Calculations on the (100) surface of KHg2 in Imma (5.1 Å film) with GGA-PBEsol yield a surface energy of 0.3 J/m2.